Calculated properties

At the r2SCAN+rVV10 level, rhombohedral CsUSeS (R3m) shows a computed band gap of 0.00 eV.